DFT results

compound; symmetry; system; theory; remark; result; measured
SiSn; Pmma, No. 51; -; PET-OMat-S (machine-learned potential); -; volume 27.7 Å³/atom; -
Li2TaNbO6; R3; neutral O vacancy (site 1 of 2), 40-atom cell, from the pure elements; PBE; -; formation energy 6.13 eV; -
orthorhombic PtSi; Pnma, No. 62; (001) face, 9.0 Å thick film; LDA; -; work function 5.00 eV; PtSi (Pnma): work function 5.4 eV (300 K)
rutile VO2; P42/mnm; Ru substituting for V, 1 in 8; PBEsol; -; "density of states within about 0.4 eV of the Fermi level 0.516 states/eV per atom; spin polarisation near the Fermi level 55.86 %; net spin moment of the cell 4.589 μB; largest spin moment on one atom 0.847 μB"; -
NiAl intermetallic; P4/mmm, No. 123; Fe_Ni, -1% equibiaxial strain parallel to (001), Fe doping level 6.25%; PBE; -; "lattice constant a 2.864 Å; lattice constant c 2.929 Å; mean distance from the doped site to its 8 nearest neighbours 2.488 Å; change in volume per atom -0.342 %"; -
gallium phosphide GaP; R-3m, No. 166; V_P^0, +0.75% biaxial (0001) strain, 28-atom supercell, P-rich conditions; PW91; doubtful: it includes the strain energy of another functional's geometry; formation energy 2.33 eV; -
Mg2H2O3; P-3m1, No. 164; freestanding sheet, 1 layer thick; HSE06@PBE; -; calculated band gap 4.25 eV; -
cubic Laves phase Al2Y; -; B_i^0, Y-rich limit, 24-atom supercell; MACE-MPA-0 (machine-learned potential); -; formation energy 2.00 eV; -